Computed values

Compound & Symmetry & Case & Functional & Remark & Result \\
\hline
H interstitial in amorphous In-Ga-Zn-O (In:Ga:Zn = 1:1:2) & - & mean over 3 sites with 1 In + 1 Ga + 1 Zn around the hydroxyl's O, Fermi level at the conduction band minimum, against ½H2 & hybrid DFT (HSE06) & a learned potential made the glass; not checked against measurements & defect formation energy, q = +1 -0.63 eV \\
cubic ruthenium monoaluminide (RuAl) & Pm-3m & isolated 1.05 nm thick (110) slab, 5 layers of atoms, upper face decorated with ordered nitrogen adatoms at an areal density of 7.9 nm⁻² & RPBE on rescaled r2SCAN geometries & not checked against measurements & surface binding energy per adsorbed N atom with respect to ½ N2 (negative if favourable, not ZPE-corrected) 0.15 eV \\
InGaZnO4 (amorphous) & - & O atom (bonded to 1 In, 1 Ga and 1 Zn; 3.63 Å from the defect) at interstitial H (charge -1; as a hydroxyl; nearest metals Zn at 2.4 Å, Zn at 2.4 Å, Zn at 2.4 Å, Zn at 2.9 Å and Zn at 3.0 Å) & DFT (r2SCAN) & such values missed their lab check; a learned potential made the glass; metals trap two of the electrons, and in HSE06 such forms are almost never as stable as charge +1; includes a lasting rearrangement of the glass & ¹⁷O quadrupole coupling C_Q (eQV_zz/h) -4.30 MHz; electric field gradient asymmetry parameter 0.84 \\
monoclinic hafnium(IV) oxide & - & aluminum–lithium defect pair (Al_Hf–Li_i), lowest formation energy configuration for each q & DFT (r2SCAN) & not checked against measurements & V_rel (q = +1, EF = VBM) -2.2 Å³; relaxation volume for q = +1, EF at the CBM -1.3 Å³ \\
wurtzite AlN with 33.3% La on the cation sublattice & - & (0001)-oriented film at -1% biaxial strain, single Al32La16N48 special quasirandom structure & DFT (PBEsol) & the same calculation in r2SCAN+rVV10 missed its lab check & kt2 (electromechanical coupling) 3.1 % \\
gallium mononitride (GaN) & - & diffusion of the O_N-Vac_N complex, path: the lowest for long-range travel within one plane, charge +2 & DFT (PBEsol) & the pair may not be bound; a rival form or path lies close; not checked against measurements & lowest principal value of the migration dipole tensor, P_saddle − ⟨P_ground⟩ with the ground state averaged over its orientations (positive when it dilates the lattice) 0.6 eV; intermediate principal value of the saddle-point elastic dipole tensor relative to the orientation-averaged ground state (positive = expansive) 4.4 eV; highest principal value of the activation elastic dipole tensor (saddle point minus orientation-averaged ground state, positive for expansion) 13.8 eV \\
alpha-quartz germanium(IV) oxide & P3121 & aluminum-on-germanium substitution (Al_Ge), lowest formation energy configuration for each q & DD-r2SCAN & not checked against measurements & V_rel (q = +1, EF = VBM) 3.8 Å³; relaxation volume for q = +1, EF at the CBM 11.4 Å³ \\
D022 tantalum trialuminide & - & J ⟂ [010] within the (100) surface plane, single crystal, diffuse surfaces with p = 0, Strukturbericht D0_22 & r2SCAN + a Boltzmann size-effect model & not checked against measurements; its bulk resistivity comes from a calculation that missed its lab check & electrical resistivity as a 5 nm thin film at 295 K 66.8 micro-ohm cm; electrical resistivity as a 10 nm thin film at 295 K 48.8 micro-ohm cm; electrical resistivity as a 20 nm thin film at 295 K 38.0 micro-ohm cm \\
production of OH⁻ plus TiO by dissociative attachment of a free electron to vapor-phase TiO(OH) & - & - & B2GP-PLYP-D3(BJ)//ωB97X-D3(BJ) & not checked against measurements & 0 K thermochemical limit for the reaction 2.82 eV \\
free-standing (100) slab of nonpolar orthorhombic (Pbcn) Hf0.5Zr0.5O2 with 2 cation layers & - & Miller indices referred to a 4.9 × 5.7 × 5.2 Å cell, alternating Hf and Zr planes, clean surface & r2SCAN+rVV10 & not checked against measurements; the film left that phase as it relaxed, and what it became depends on the search & half the slab's total excess 2D stress along the 5.21 Å lattice vector (tensile positive) 0.63 N/m; excess stress per surface transverse to the 5.21 Å cell edge (positive values tensile) 2.66 N/m; excess shear stress per face along the 5.21 Å cell edge (absolute value) 5.14 N/m \\
clean C54-TiSi2(001) & - & MoO2Br2 adsorbed, surface cell area 1.57 nm², p = 10 Pa & transition-state theory on r2SCAN+rVV10 & not checked against measurements; includes a rearrangement of the surface; the slab has a lower form & log₁₀ of the equilibrium fractional surface coverage of the undissociated molecule at 250 °C, reactions excluded 0.0 \\
quartz (silicon(IV) oxide) & P3221 & phosphorus–vacancy defect pair (P_Si–Vac_O), total spin moment of 1 μB in the 0 charge state and 0 μB in the -1 charge state, with a metastable structure in the -1 charge state & DFT (r2SCAN) & such values missed their lab check & emission FWHM at 0 K for hole capture in charge state -1 0.65 eV \\
pristine TiN(100) & - & reaction MoOF4 → MoOF3* + F* at a full inhibitor layer of acetic acid (bound by AcOH → C2H3O2* + ½ H2; 5.6 per nm²), less one molecule per cell,, A = 1.78 nm² per cell & r2SCAN+rVV10 & - & partial charge of the reacting Ti atom at the transition state from Bader analysis 2.07 e; partial charge of the reacting Mo atom at the transition state from Bader analysis 2.50 e; partial charge of the reacting F atom at the transition state from Bader analysis -0.70 e \\
O-site N dopant in amorphous InGaZnO (In/Ga/Zn = 5/1/3) & - & on the oxygen site formerly bound to zinc at 1.99 and 2.12 Å and to indium at 2.08 and 2.19 Å, Fermi energy at the conduction band edge, with respect to ½N2 and ½O2 & HISS & a learned potential made the glass; not checked against measurements, and a related check on crystals missed; one site in one model; may include the glass's own relaxation & defect formation energy, q = +1 5.68 eV; defect formation energy, q = -1 3.77 eV \\
CCHCHCC/Mo(321) adsorption system & - & - & RPBE//rev-vdW-DF2 & the same calculation in rev-vdW-DF2 missed its lab check & ΔEf [CH4(g)/H2(g) reference] 5.59 eV \\
reaction IrCp(CO)2(g) + 23/2 O3(g) → Ir(s) + 5 CO2(g) + 2 CO(g) + H2(g) + 23/2 O2(g) + 3/2 H2O(g) & - & - & r2SCAN+rVV10//rev-vdW-DF2 & this method missed its lab check, putting depositions too far uphill & electronic energy change of the reaction, ΔE -43.18 eV; reaction free energy at 200 °C with each gas at 1 bar -48.92 eV; reaction free energy at 300 °C with each gas at 1 bar -50.11 eV; reaction free energy at 400 °C with each gas at 1 bar -51.28 eV \\
bilayer-stepped 4H-SiC(000-1), otherwise H-saturated & - & reaction PH3(g) → PH2* + H* (dissociative adsorption; PH2 goes to the Si atom and H to the C atom) at an atom of a step's edge and a top atom bonded to it (bare Si and bare C), A = 2.62 nm² per surface cell & rev-vdW-DF2//r2SCAN+rVV10 & r2SCAN+rVV10 missed its lab check on barriers & activation energy with respect to the adsorbed reactant 0.56 eV; apparent barrier referenced to separated reactants -0.16 eV; activation energy of the reverse reaction 2.60 eV \\
Si4O5N2 film on the Si(001) substrate & - & Si atom (bonded to 1 F at 1.60 Å, 1 O at 1.62 Å and 2 N at 1.70 to 1.77 Å; bonded to the added F; 4.1 Å into the amorphous Si4O5N2 from the interface) at a Si dangling bond (backed by two N and one O) with added F (charge 0; 4.1 Å into the amorphous Si4O5N2 from the interface) in a stack & HSE06 ΔSCF & atoms' shifts narrowly missed their lab check; one small model of the interface; the frozen core made Si's shifts 12% too large in test molecules & XPS binding-energy shift of Si 2p from the same atom's defect-free value 1.04 eV \\
F⁻-induced Si–Si bond scission in the silicon model cluster Si(SiH3)2(OH)–SiH3 in water & - & no further explicit waters, etchant at 1 mol/L, associative path & LC-ωPBE-D3(BJ)/SMD//B3LYP-D4 & this method missed its lab check; with so few waters the separated reactants lie too high, so the etchant seems too reactive & overall free-energy barrier ΔG‡ (25 °C, largest climb from the reactants or any earlier minimum) 42.5 kJ mol⁻¹; log10 of the pseudo-first-order Eyring rate constant per bond in s⁻¹ at 25 °C and 1 mol/L etchant 5.3 \\
non-crystalline Si3N4 with 4.3 surface NH2 and 4.3 surface NH per square nanometer & - & reaction N-H* + HfCl4 → N-HfCl3* + HCl at a full inhibitor layer of butylamine (bound by BuNH2 → C4H11N*; 1.7 per nm²), less one molecule per cell,, surface cell area 1.16 nm², p = 10 Pa & transition-state theory on rev-vdW-DF2//r2SCAN+rVV10 & not checked against measurements; from a constrained structure, not a true saddle; its edge-sharing tetrahedra may be unusually reactive; one patch of a glass that a learned potential made; the products lie above the transition state; the slab has a lower form; with estimated vibrations & log10(net TOF / s⁻¹) at 150 °C, without competing reactions -2.8; log10(net TOF / s⁻¹) at 250 °C, without competing reactions 0.9; log10(net TOF / s⁻¹) at 350 °C, without competing reactions 3.3 \\
Rh atom occupying an Nb site in amorphous NbN & - & arithmetic mean over sites & RPBE on r2SCAN geometries & not checked against measurements; a learned potential made the glass & E_sub (vs. bulk Rh and bulk Nb) 1.91 eV \\
a-In–Ga–Zn–O with cation ratio In:Ga:Zn = 4:2:3 & - & Zn atom (neighbours O at 1.95, 1.96, 2.04 and 2.17 Å; nearest metal Zn at 2.84 Å; 1.99 Å from the defect) at an O vacancy (charge +2; the missing O was bonded to 1 In, 1 Ga and 1 Zn; nearest metals Zn at 2.0 Å, Ga at 2.5 Å, In at 2.5 Å, Zn at 3.2 Å and Ga at 3.6 Å) & HSE06 on r2SCAN geometries & such values missed their lab check; a learned potential made the glass & electric quadrupole interaction constant C_Q(⁶⁷Zn) 33.7 MHz; electric field gradient asymmetry parameter 0.55 \\
symmetric tilt boundary on the (30-35) plane of hcp ruthenium, rotation axis [1-210] & - & - & DFT (r2SCAN) & - & nearest-neighbor Ru-Ru distance (shortest) 2.37 angstrom \\
Co & P63/mmc & free-standing 0.61 nm diameter [2-1-10] nanowire, 7 atoms per repeat & RPBE on rescaled PBEsol geometries & - & Fermi-level DOS per atom 1.45 states/(eV atom) \\
splitting of a free IrH(CO)4 molecule into neutral Ir(CO)4 and H fragments & - & - & r2SCAN-D4//ωB97X-D3(BJ) & not checked against measurements & BDE at 0 K 3.03 eV \\
Si(100)-(2×1), with one H on each dimer atom & - & one impact of a neutral 25 eV He atom, incident along the normal, on a line that passes 1.92 Å from Si 1.2 Å below the top and 0.14 Å from Si 2.5 Å below the top, slab at 0 K & r2SCAN molecular dynamics & not checked against measurements; the pseudopotentials make the closest collision's repulsion too low; a longer run might end differently; one trajectory, not a mean & number of unhealed bond breaks in the slab 0.00 \\
amorphous Al2O3 with 7.2 OH per nm² & - & inhibitor layer of butyl(dimethylamino)dimethylsilane (bound by SiMe2(nBu)(NMe2) + H* → SiC6H15* + C2H7N), 1.11 nm² cell, 0.9 molecules per nm² & r2SCAN+rVV10 & one patch of a glass that a learned potential made; the slab has a lower form & highest occupied Kohn-Sham eigenvalue of the slab, measured from the vacuum level -6.28 eV; E_LUMO of the slab relative to E_vac -2.16 eV \\
(0001)-oriented wurtzite Al0.67Sc0.33N between shorted (110)-oriented molybdenum electrodes & - & 8 cation planes thick, ordered alloy with zigzag chains of the rarer cation, bcc Mo strained to fit the film, abrupt single-domain model, with 2/3 N added for each outermost cation at its top interface, polarized toward the top interface, at the interface that the polarization points toward & r2SCAN+rVV10 & not checked against measurements & distance between the film's outermost cation plane and the first electrode plane 3.09 angstrom; interface-plane rumpling on the electrode side 0.44 angstrom; electrode Bader charge (half nearest the interface) 5.57 e/nm²; avg. Bader charge, outermost film N -1.92 e; maximum vertical offset Δz of the film's N from its outermost cations (positive toward the electrode) 1.84 angstrom \\
solid Al2(C2H6NO)2(Et)4 (C2H6NO has SMILES NCC[O-]) & - & molecular solid crystallizing in P21/c, primitive cell containing 2 formula units & rev-vdW-DF2 & - & ρ 1.166 g/cc; unique-axis lattice constant 9.836 angstrom; lowest optical phonon frequency at Γ 40 1/cm \\
cubic wolfram (W) & Im-3m & He–vacancy complex & PBEsol on rescaled r2SCAN geometries & not checked against measurements & common logarithm of the vacancy content per matrix atom that puts half of the He in He–vacancy complexes at 100 °C -61.7; common logarithm of the vacancy content per matrix atom that puts half of the He in He–vacancy complexes at 400 °C -33.9; common logarithm of the vacancy content per matrix atom that puts half of the He in He–vacancy complexes at 800 °C -20.9 \\
reaction N2H2(g) → 2 NH(g) & - & parent molecule: diazene & PBE0-D3(BJ)//ωB97X-D3(BJ) & not checked against measurements & BDE at 0 K 5.07 eV \\
F⁻-induced Si–Si bond scission in the silicon model cluster Si(SiH3)(OH)2–SiH3 in water & - & 3 additional explicit water molecules, 1 M etchant, associative mechanism & DLPNO-CCSD(T)/CBS//B3LYP-D4 plus ωB97M-V/SMD solvation & this method missed its lab check & free energy of the pre-reaction complex with respect to the isolated reactants at 25 °C 20.1 kJ mol⁻¹; Gibbs free energy change at 25 °C from the separated reactants to transition state 1 (Si-F bond-forming step) 47.7 kJ mol⁻¹; G_rel of the 1st intermediate (adduct, T = 25 °C, referenced to separated reactants) 32.2 kJ mol⁻¹; G_rel of the second TS (Si–Si bond rupture, 25 °C, zero at the isolated reactants) 50.5 kJ mol⁻¹; Gibbs free energy of the second intermediate (bond cleaved, new group on the central atom) relative to the separated reactants at 25 °C 28.9 kJ mol⁻¹; Gibbs free energy of TS3 (H transfer) relative to the separated reactants at 25 °C 31.3 kJ mol⁻¹ \\